W2GeSi3 [No. 6] by DFT (LDA) => electronic density of states near the Fermi level (within about 0.4 eV) 0.161 states/eV per atom
TaNbMo2S8 [No. 6], -3.6% strain applied along the [010] axis by DFT (LDA) => electronic density of states near the Fermi level (within about 0.4 eV) 0.511 states/eV per atom
MnFe2Pt3Ni6 [Pmm2], +3% shear strain between [001] and [100] by DFT (PBE) => electronic density of states near the Fermi level (within about 0.4 eV) 0.846 states/eV per atom, spin polarization near the Fermi level -33.20 %, largest single-site spin moment (m_max) 3.434 Bohr magnetons
MnFe3Ni12 [P4/mmm] by DFT (r2SCAN) => electronic density of states near the Fermi level (within about 0.4 eV) 0.528 states/eV per atom, spin polarization near the Fermi level -45.36 %, largest single-site spin moment (m_max) 3.520 Bohr magnetons